Calculated properties

[r²SCAN ΔSCF on r²SCAN+rVV10 geometries] GaAs(110) (clean surface), W atom (in F5W; bonded to 5 F, and to As of the surface) of the adsorbed product of the step WF6 → WF5* + F*, coverage 0.74 per nm² (remark: not checked against measurements; the product may have lower forms; less sure for a transition metal in a compound): W 4f7/2 initial-state shift vs. W bound to 6 F in WF6(g) = -1.38 eV
[r²SCAN ΔSCF on r²SCAN+rVV10 geometries] α-Al2O3 (0001) (hydroxylated, bridging OH: 15.3 nm⁻²), W atom (in F4W; bonded to 4 F, and to 3 O of the surface) of the adsorbed product of the step O-H* + O-WF5* → (O)2WF4* + HF (earlier: WF6 binds at O-H and loses F as HF), coverage 0.73 per nm² (remark: not checked against measurements; the product may have lower forms; less sure for a transition metal in a compound): W 4f7/2 initial-state shift vs. W bound to 6 F in WF6(g) = -3.23 eV
[r²SCAN ΔSCF on r²SCAN+rVV10 geometries] clean (-111)-oriented monoclinic HfO2 surface, W atom (in Cl5W; bonded to 5 Cl, and to O of the surface) of reacted WCl6 (split into Cl5W (on Hf and O) and Cl (on Hf)), coverage 0.76 per nm² (remark: not checked against measurements; other products may be lower; less sure for a transition metal in a compound): W 4f7/2 initial-state shift vs. W bound to 6 Cl in WCl6(g) = -0.82 eV